First-principles data

Compound & Symmetry & Case & Theory & Remark & Result \\
\hline
ordered Mg0.5Zn0.5Se & P-4m2 & Mo_{Mg} center, atomically ordered alloy, each species in equilibrium with its pure elemental phase & HSE06 & a hybrid suits this metal reservoir poorly; not checked against measurements & formation energy with Fermi level in mid gap 3.89 eV; most stable charge with Fermi level in mid gap 1 e; formation energy with Fermi level at valence band top (charge +2) 1.37 eV; formation energy with Fermi level at valence band top (charge +1) 2.42 eV; formation energy with Fermi level at valence band top (charge 0) 4.19 eV; formation energy with Fermi level at valence band top (charge -1) 6.94 eV \\
ordered In0.5Al0.5P & P-4m2 & Mn_{i} center, using elemental reference phases for the atomic chemical potentials & rev-vdW-DF2 with HSE06 band edges & a lower state may be missing; not checked against measurements & formation energy with Fermi level in mid gap 1.85 eV; most stable charge with Fermi level in mid gap 1 e \\
ordered Ga0.875Al0.125As & F-43m & Ti_{Ga} center, ordered alloy, 24g site with 4-fold As coordination, mean distance 2.46 Å, atoms exchanged with the pure elemental phases & HSE06 & a hybrid suits this metal reservoir poorly; not checked against measurements & formation energy with Fermi level in mid gap 0.33 eV; most stable charge with Fermi level in mid gap 0.00 e; formation energy with Fermi level at valence band top (charge +1) 0.01 eV; formation energy with Fermi level at valence band top (charge 0) 0.33 eV; formation energy with Fermi level at valence band top (charge -1) 1.60 eV \\
ordered In0.25Al0.75As & P-43m & Hf_{In} center, atomically ordered alloy, each species in equilibrium with its pure elemental phase & HSE06 & a hybrid suits this metal reservoir poorly; not checked against measurements & formation energy with Fermi level in mid gap 0.38 eV; most stable charge with Fermi level in mid gap 1 e; formation energy with Fermi level at valence band top (charge +1) -0.69 eV; formation energy with Fermi level at valence band top (charge 0) 0.98 eV \\
ordered Ga0.5Al0.5Sb & P-4m2 & Re_{Al} center, atomically ordered alloy, each species in equilibrium with its pure elemental phase & HSE06 & a hybrid suits this metal reservoir poorly; not checked against measurements & formation energy with Fermi level in mid gap 3.65 eV; most stable charge with Fermi level in mid gap 0.00 e; formation energy with Fermi level at valence band top (charge +1) 3.53 eV; formation energy with Fermi level at valence band top (charge 0) 3.65 eV \\
2H-molybdenum(IV) telluride & - & Sr_{Mo} center, using elemental reference phases for the atomic chemical potentials & rev-vdW-DF2 with HSE06 band edges & not checked against measurements & formation energy with Fermi level in mid gap 1.54 eV; most stable charge with Fermi level in mid gap -1 e \\
magnesium aluminium oxide spinel & - & K_{Al} center, using elemental reference phases for the atomic chemical potentials & r2SCAN with HSE06 band edges & not converged with the cell's size; not checked against measurements & formation energy with Fermi level in mid gap 8.34 eV; most stable charge with Fermi level in mid gap -2 e \\
BiSbTe3 & P2/m & B_{Bi} center, atomically ordered alloy, each species in equilibrium with its pure elemental phase & HSE06 & an unsure finite-size correction; not checked against measurements & formation energy with Fermi level in mid gap 2.14 eV; most stable charge with Fermi level in mid gap 0.00 e; formation energy with Fermi level at valence band top (charge 0) 2.14 eV \\
MgZn3Se4 & P-43m & interstitial Ti, an ordered alloy, with the pure elements as reservoirs & HSE06 & a lower state may be missing; a hybrid suits this metal reservoir poorly; not checked against measurements & formation energy with Fermi level in mid gap 0.48 eV; most stable charge with Fermi level in mid gap 2 e; formation energy with Fermi level at valence band top (charge +3) -2.40 eV; formation energy with Fermi level at valence band top (charge +2) -2.15 eV; formation energy with Fermi level at valence band top (charge +1) -0.40 eV \\
luzonite Ga3AlAs4 & P-43m & Fe on Al's site, an ordered alloy, with the pure elements as reservoirs & r2SCAN with HSE06 band edges & not checked against measurements & formation energy with Fermi level in mid gap 1.92 eV; most stable charge with Fermi level in mid gap -1 e \\
sphalerite (zinc monosulfide) & - & Nb_{Zn} center, using elemental reference phases for the atomic chemical potentials & rev-vdW-DF2 with HSE06 band edges & not checked against measurements & formation energy with Fermi level in mid gap 1.83 eV; most stable charge with Fermi level in mid gap 1 e \\
alpha-molybdic anhydride & - & Au_{Mo} center, using elemental reference phases for the atomic chemical potentials & rev-vdW-DF2 with HSE06 band edges & not checked against measurements & formation energy with Fermi level in mid gap 10.22 eV; most stable charge with Fermi level in mid gap 0.00 e \\